First-principles data

At the r2SCAN level, a (112̄0)-oriented surface of rhombohedral TiSiC₂ (R3m) (d_slab = 7.9 Å) shows an avg. NN distance r_NN of 1.897 Å, a geometric slab thickness excluding atomic radii of 6.310 Å and a shortest interatomic distance d_min of 1.778 Å.
At the HSE06+D3 level, an atomically thin sheet of monoclinic SnZrBr₆ (C2/m) (1-layer) shows an avg. NN distance r_NN of 2.666 Å, a distance between the outermost atomic planes of 3.738 Å, a length of lattice vector a of 8.280 Å and a lattice parameter b of 11.17 Å.
According to HSE06, a (100)-oriented surface of orthorhombic ordered CdS₀.₄Se₀.₆ (Imm2) (d_slab = 8.5 Å) has an avg. NN distance r_NN of 2.541 Å, a geometric slab thickness excluding atomic radii of 6.945 Å and a shortest interatomic distance d_min of 2.476 Å.
At the r2SCAN level, a (010)-oriented surface of monoclinic La₂AgSi (P2₁/m) (d_slab = 8.8 Å) shows an avg. NN distance r_NN of 2.937 Å, a geometric slab thickness excluding atomic radii of 6.739 Å and a shortest interatomic distance d_min of 2.705 Å.
According to HSE06, a (110)-oriented surface of orthorhombic Ag₂GeTe₃ (Cmc2₁) (d_slab = 6.6 Å) has an avg. NN distance r_NN of 2.592 Å, a geometric slab thickness excluding atomic radii of 5.007 Å and a shortest interatomic distance d_min of 2.490 Å.
According to HSE06, a (112̄0)-oriented surface of trigonal RbScHgBr₆ (P312) (d_slab = 7.1 Å) has an avg. NN distance r_NN of 2.652 Å, a geometric slab thickness excluding atomic radii of 6.643 Å and a shortest interatomic distance d_min of 2.471 Å.
According to r2SCAN, a (112̄0)-oriented surface of rhombohedral Y₄RuCu₂Zn (R3̄m) (d_slab = 9.7 Å) has an avg. NN distance r_NN of 2.816 Å, a geometric slab thickness excluding atomic radii of 7.639 Å and a shortest interatomic distance d_min of 2.723 Å.
According to r2SCAN, a (010)-oriented surface of C54 titanium digermanide (Fddd) (d_slab = 10.7 Å) has an avg. NN distance r_NN of 2.604 Å, a geometric slab thickness excluding atomic radii of 9.851 Å and a shortest interatomic distance d_min of 2.553 Å.